DFT results

low quartz (SiO2), complex of an interstitial hydrogen atom and nitrogen substituting for oxygen (H_i–N_O), charge +1, C1 symmetry, atom: the defect's H, with 1 N as neighbours by r2SCAN → highest local vibrational mode (LVM) frequency with only this atom allowed to move 3219 cm^-1, second-highest vibrational wavenumber from the single-atom partial Hessian (all other atoms frozen) 1116 cm^-1, Einstein wavenumber along the softest principal axis (all other atoms fixed) 459 cm^-1